Computed values

When [Ce(C₅H₇O₂)(OH)(H₂O)₅]+ in aqueous media (dodecahedral, doublet, ligand bound by 2 carbonyl O; ligand, in any protonation state: acetylacetonate) is calculated with ωB97M-V/SMD//B3LYP-D4 with no outer waters, the HOMO eigenvalue is -8.289 eV, the lowest virtual orbital energy εL (possibly a diffuse state) is 0.339 eV, the Gibbs energy of solvation in a continuum solvent is -329.0 kJ/mol and the dipole moment about the center of mass is 6.35 D.
When pyridine adsorbed on bare bixbyite In2O3(111) (intact molecule, surface coverage 0.56 nm^-2) is calculated with r2SCAN+rVV10, the substrate deformation energy E_def,sub is 0.20 eV, the deformation energy of the adsorbate is 0.03 eV, the ΔE_int of the deformed adsorbate and slab is -1.63 eV and the non-local van der Waals contribution to the adsorption energy is -0.40 eV.
We ran r2SCAN+rVV10 on FE ZrO₂(111) (Pca2_1) between (111)-oriented platinum plates with no voltage across them (single-domain film of 6 cation layers, sharp interfaces, fcc Pt electrodes strained to the film lattice, P relative to cubic fluorite) (remark: the same calculation in HSE06 missed its lab check) and found that its conduction-band offset from the electrode Fermi level (P away from the interface) is 2.27 eV, its electron SBH at the interface on the head side of the polarization vector is 2.18 eV, its hole Schottky barrier height with polarization pointing away from the interface is 2.11 eV and its p-type Schottky barrier with polarisation pointing towards the interface is 2.20 eV.
We ran r²SCAN on wz-AlN:Mg,Zr with 12.5% Mg and 12.5% Zr as percentages of all cation sites (zero stress, one Al₃₆Mg₆Zr₆N₄₈ special quasirandom structure (SQS)) (remark: the same calculation in r2SCAN+rVV10 missed its lab check) and found that its squared thickness-mode coupling factor k_t² is 16.6 %.
We ran harmonic transition-state theory on optB88-vdW//rev-vdW-DF2 on the reaction HCOOH* → CHOH* + O* on Ru(10-15) (remark: the same calculation in rev-vdW-DF2 missed its lab check on barriers) and found that its log10(kf/s⁻¹) at 200 °C is 5.1, its log10(kf/s⁻¹) at 300 °C is 6.4, its log10(kf/s⁻¹) at 400 °C is 7.3, its log10 of the reverse rate constant in s⁻¹ at 300 °C, per site at unit coverages is 0.5 and its log10 of the reaction probability per gas-surface collision at 300 °C is -0.2.
We ran RPBE ΔSCF on r2SCAN+rVV10 geometries on a surface Ir atom (bonded to 9 Ir, and to C and Al of the adsorbate; 1.0 Å below the adsorbate-free surface's top heavy atom) beside reacted AlEt3 (split into C4H10Al (on Ir and O) and C2H5 (on O)) on (111) surface of iridium with 25% of its fcc hollows occupied by oxygen in a 2×2 superstructure (surface coverage 0.98 nm⁻²) (remark: its lab check passed, but had no case like this; other products may be lower) and found that its Ir 4f7/2 binding energy (referenced to the Fermi level, calibrated to one measured line) is 60.41 eV and its EB(Ir 4f7/2) − EB(substrate Ir 4f7/2) is -0.40 eV.
When gaseous GaMe3 (name: trimethylgallium (TMGa)) is calculated with r2SCAN-D4//ωB97X-D3(BJ) (remark: this method's mean absolute error is over its lab check's limit), the vertical ionization potential is 9.22 eV.
We ran HSE on a Cr substitutional on B in cubic boron nitride (charge-state-specific ground-state geometry) (remark: not checked against measurements) and found that its relaxation volume at charge -1, Fermi level at the top of the valence band is 11.7 Å^3, its relaxation volume (charge state -1, electron reservoir at the CBM) is 11.2 Å^3, its biaxial strain coefficient of the defect formation energy ((001) plane, tensile positive), lowest value over all orientations, charge state -1, Fermi energy at the valence-band edge is -521 meV/%, its maximum dE_f/dε over defect orientations for biaxial tensile strain in the (001) plane, q = -1, EF at the VBM is -432 meV/%, its dE_f/dε for uniaxial stress ∥ [110] (ε > 0 in tension, q = -1, EF = E_VBM, min. over orientations) is -263 meV/% and its upper limit over orientations of the formation energy vs. tensile strain slope, uniaxial stress along [110], charge -1, Fermi energy at the valence band edge is -218 meV/%.
When the gas-phase reaction SF2 → SF + F is calculated with a collision-limit estimate on ωB97M-V//PBE0-D3(BJ) (remark: not checked against measurements), the common logarithm of an upper bound on the high-pressure-limit rate constant in s⁻¹ at 200 °C is -25.2, the common logarithm of an upper bound on the high-pressure-limit rate constant in s⁻¹ at 300 °C is -17.9 and the common logarithm of an upper bound on the high-pressure-limit rate constant in s⁻¹ at 400 °C is -12.8.
We ran r2SCAN ΔSCF on HSE06 geometries on an O atom (bonded to 2 Si at 1.59 to 1.64 Å with an angle of 155°; 2.7 Å from the defect's centre; 0.3 Å into the amorphous SiO2 from the interface) at an O vacancy with added N (charge -1; 0.1 Å into the Si0.5Ge0.5 from the interface) in a stack of SiO₂ on strained Si₀.₅Ge₀.₅(001) lattice-matched in plane to Si (remark: atoms' shifts narrowly missed their lab check; one small model of the interface; the alloy is an ordered stand-in; includes a wider rearrangement of the stack; atoms move off their sites) and found that its O 1s BE shift vs. the same atom without the defect is -0.77 eV.
When an In atom (neighbours O at 2.02, 2.05, 2.07 and 2.08 Å; H at 2.25 Å; nearest metal Zn at 2.88 Å; 2.25 Å from the defect) at interstitial H (charge 0; as H on metal; nearest metals In at 2.2 Å, Ga at 2.7 Å, Ga at 2.9 Å, Zn at 3.0 Å and Zn at 3.0 Å) in amorphous In-Ga-Zn-O (In:Ga:Zn = 1:3:2) is calculated with HSE06 on r2SCAN geometries (remark: a learned potential made the glass; this method's Ga and In couplings were 30 to 70% too small in two measured radicals; the isotropic part lacks core polarization; this form is never the stable one in HSE06), the ¹¹⁵In Fermi contact hyperfine coupling is -333 MHz, the smallest-magnitude eigenvalue of the In-115 hyperfine matrix is -314 MHz, the ¹¹⁵In HFCC (intermediate-magnitude principal component) is -343 MHz and the principal value of A(¹¹⁵In) with the largest magnitude is -343 MHz.
When the F_O defect in a-In-Ga-O (In/Ga = 1/2) (in place of an O atom that was bonded to Ga at 1.81 and 1.86 Å and In at 2.06 Å, Fermi level at the bottom of the conduction band, with 1/2 F₂ and 1/2 O₂ as references) is calculated with DD-PBE0 (remark: a learned potential made the glass; not checked against measurements; one site in one model), the formation energy in charge state +1 is 0.25 eV.
We ran B2GP-PLYP-D3(BJ)//ωB97X-D3(BJ) on the gas-phase dissociative ionization e⁻ + BMeBr → BMe⁺ + Br + 2 e⁻ (remark: not checked against measurements) and found that its thermodynamic threshold (T = 0 K) is 11.95 eV.
When the reaction SiH4(g) + Cl* → H* + SiH3Cl(g) (exchange with a surface group; the two bonds swap partners) at a surface Ge atom next to Ge on Cl-terminated Si(001)-(2×1) (slab model with a 2.36 nm² lateral cell) is calculated with ωB97M-V//r2SCAN+rVV10 (remark: not checked against measurements; includes a rearrangement after desorption; other bonds change too), the energy of desorption of the gaseous product is 0.04 eV.
We ran PBEsol ΔSCF on HSE06 geometries on an N atom (bonded to 1 Si at 1.88 Å, 1 Al at 1.89 Å and 2 Ga at 1.98 to 2.04 Å; 5.2 Å from the defect's centre; 0.7 Å into the Al0.25Ga0.75N from the interface at the N face (000-1) of Al0.25Ga0.75N) at an N vacancy (charge -1; 1.8 Å into the amorphous Si3N4 from the interface at the N face (000-1) of Al0.25Ga0.75N) in a stack of Si₃N₄ on polar Al₀.₂₅Ga₀.₇₅N surfaces (remark: atoms' shifts narrowly missed their lab check; one small model of the interface) and found that its N 1s core-level shift (CLS) from the mean binding energy inside the Al₀.₂₅Ga₀.₇₅N in the absence of the defect is 0.46 eV, its N 1s ΔBE (initial-state part, ref. mean BE inside Al₀.₂₅Ga₀.₇₅N without the defect) is 0.42 eV and its final-state contribution to the N 1s binding-energy shift relative to the mean line inside defect-free Al₀.₂₅Ga₀.₇₅N is 0.04 eV.
We ran LAK on r2SCAN geometries on a Ga atom (bonded to 5 O; 3.54 Å from the defect) at an O vacancy (charge +2; the missing O was bonded to 1 Ga and 2 Zn; nearest metals Ga at 1.9 Å, Zn at 2.9 Å, Ga at 2.9 Å, Zn at 3.0 Å and Zn at 3.1 Å) in non-crystalline Ga-Zn oxide of metal composition Ga:Zn = 2:1 (remark: such values missed their lab check; a learned potential made the glass) and found that its ⁷¹Ga NMR quadrupolar coupling parameter C_Q is 11.3 MHz.